{"formula": "HI2MgNa", "sg": "#10", "xc": "PW91", "remark": "doubtful: it includes the strain energy of another functional's geometry", "ΔH_f [eV per atom]": -0.9}
{"formula": "C3Ta2W", "sg": "#164", "xc": "r2SCAN", "remark": "doubtful: it includes the strain energy of another functional's geometry", "ΔH_f [eV per atom]": -0.4}
{"formula": "Pb4C3Ge", "sg": "R3m", "xc": "LDA", "remark": "doubtful: it includes the strain energy of another functional's geometry", "ΔH_f [eV per atom]": 1.3}
{"formula": "orthorhombic perovskite sodium antimonate", "case": "relaxed from Pnma", "xc": "MACE-MPA-0 (machine-learned potential)", "ΔH_f [eV per atom]": -1.7}
{"formula": "TiGaP", "sg": "P-62m", "xc": "MACE-MPA-0 (machine-learned potential)", "ΔH_f [eV per atom]": -0.5}
{"formula": "Ga4Al3N4Sb3", "sg": "Cm", "xc": "MACE-MPA-0 (machine-learned potential)", "remark": "doubtful: it relaxed to a cell whose proportions differ from the given one's by over 8%", "ΔH_f [eV per atom]": -0.3}
{"formula": "CdSSnTe", "sg": "#160", "xc": "SCAN", "remark": "doubtful: it includes the strain energy of another functional's geometry", "ΔH_f [eV per atom]": -0.4}
{"formula": "C2MoTi", "sg": "#123", "xc": "PBE", "remark": "doubtful: it includes the strain energy of another functional's geometry", "ΔH_f [eV per atom]": -0.5}
{"formula": "Hf3O9PbSr2", "sg": "#123", "xc": "MACE-MPA-0 (machine-learned potential)", "ΔH_f [eV per atom]": -3.3}
{"formula": "Mg3S3SeZn", "sg": "#6", "xc": "PET-MAD-S 1.6+D3(BJ) (machine-learned potential)", "ΔH_f [eV per atom]": -1.5}
{"formula": "PbSeSnTe", "sg": "#123", "xc": "PBE", "ΔH_f [eV per atom]": -0.4}
{"formula": "GaBAsSb", "sg": "P3m1", "xc": "LDA", "ΔH_f [eV per atom]": 0.2}
{"formula": "MoSSe", "sg": "P-3m1", "xc": "vdW-DF-cx", "remark": "doubtful: it includes the strain energy of another functional's geometry", "ΔH_f [eV per atom]": -0.9}
{"formula": "FeGe2SeTe2", "sg": "#156", "xc": "r2SCAN", "remark": "not the ground state", "ΔH_f [eV per atom]": 0.0}
{"formula": "Pb3Si5", "sg": "#156", "xc": "PET-MAD-S 1.6 (machine-learned potential)", "ΔH_f [eV per atom]": 0.3}
{"formula": "CIn2SV", "sg": "#187", "xc": "PET-OMat-S (machine-learned potential)", "ΔH_f [eV per atom]": 0.2}
{"formula": "CdHg5Se6", "sg": "P1", "xc": "SevenNet-0 (machine-learned potential)", "ΔH_f [eV per atom]": -0.2}
{"formula": "iron diantimonide", "sg": "#58", "case": "optimized from an orthorhombic Pnn2 cell", "xc": "PBEsol", "ΔH_f [eV per atom]": -0.1, "expt.": "formation enthalpy -15.1 kJ/mol (298 K)"}
{"formula": "F3LiTa", "sg": "#194", "xc": "PBE", "ΔH_f [eV per atom]": -1.9}
{"formula": "Fe3Mn5", "sg": "#139", "xc": "PBEsol", "remark": "doubtful", "ΔH_f [eV per atom]": 0.0}
{"formula": "C2MoNb2Ti", "sg": "#8", "xc": "PBE", "remark": "doubtful: it includes the strain energy of another functional's geometry", "ΔH_f [eV per atom]": -0.5}
{"formula": "Au2CrO4Sc", "sg": "#164", "xc": "PBE", "ΔH_f [eV per atom]": -1.7}
{"formula": "gallium arsenide", "xc": "PBE", "ΔH_f [eV per atom]": -0.3, "expt.": "formation enthalpy -71 kJ/mol (298 K)"}
{"formula": "yttrium dodecaboride", "sg": "#225", "xc": "PBEsol", "ΔH_f [eV per atom]": -0.3}
{"formula": "Al2GaInSe6", "sg": "#146", "xc": "MACE-MPA-0+D3(BJ) (machine-learned potential)", "ΔH_f [eV per atom]": -0.6}
{"formula": "Lu3Si2F", "sg": "P-4m2", "xc": "r2SCAN", "remark": "doubtful: it includes the strain energy of another functional's geometry", "ΔH_f [eV per atom]": -1.2}
{"formula": "AgIn2N", "sg": "#123", "xc": "PET-OMat-S (machine-learned potential)", "ΔH_f [eV per atom]": 0.7}
{"formula": "Al5GaN6", "sg": "#156", "xc": "PBE+D3(BJ)", "remark": "doubtful: it includes the strain energy of another functional's geometry", "ΔH_f [eV per atom]": -1.2}
{"formula": "rhombohedral lanthanum gallate", "xc": "MACE-MPA-0 (machine-learned potential)", "ΔH_f [eV per atom]": -2.8}
{"formula": "CoCuAl2", "sg": "P4/mmm", "xc": "PET-OMat-S (machine-learned potential)", "ΔH_f [eV per atom]": -0.4}
{"formula": "Au2Cl3Cs", "sg": "#63", "xc": "optB88-vdW", "remark": "doubtful: it includes the strain energy of another functional's geometry", "ΔH_f [eV per atom]": -0.8}
{"formula": "NbO6SbSr2", "sg": "#123", "xc": "PBE", "ΔH_f [eV per atom]": -2.3}